{"compound": "AlN", "system": "carbon atom occupying a nitrogen lattice site adjacent to an yttrium atom occupying an aluminum lattice site (CN–YAl), charge 0, spin 1/2, about C3v symmetry, nucleus: Al with 3 N at 1.88 to 1.89 Å and 1 C at 1.94 Å, 1.94 Å from the atom with the most spin, mean of 3 alike", "method": "PBEsol on HSE06 geometries", "remark": "the isotropic part lacks core polarization", "²⁷Al Fermi contact coupling A_iso [MHz]": -23.8, "axial part b of the aluminum-27 hyperfine interaction (A∥ = A_iso + 2b) [MHz]": 1.21}
{"compound": "α-Al2O3", "system": "carbon atom occupying an oxygen lattice site adjacent to a gallium atom occupying an aluminum lattice site (CO–GaAl), charge +1, spin 1/2, about C1 symmetry, nucleus: Al with 5 O at 1.87 to 2.01 Å and 1 C at 1.94 Å, 1.94 Å from the atom with the most spin", "method": "DD-PBE0 on HSE06 geometries", "remark": "this charge is never the stable one; the isotropic part lacks core polarization", "²⁷Al Fermi contact coupling A_iso [MHz]": -33.6, "axial part b of the aluminum-27 hyperfine interaction (A∥ = A_iso + 2b) [MHz]": 0.85}